Formula, Symmetry, Method, Average Bader charge of Mn [e], Average Bader charge of Rh [e], Average Bader charge of Pd [e]
Mn2RhPd9, P4/mmm, DFT (r2SCAN), 0.96, 0.13, -0.23